Computed values

Task: estimate the DFT (r2SCAN) result for Cd2KF5 [#71].
Answer: volume 14.6 Å³ per atom

Task: estimate the DD-PBE0 result for BaSb2O4 [#12].
Answer: computed band gap 4.72 eV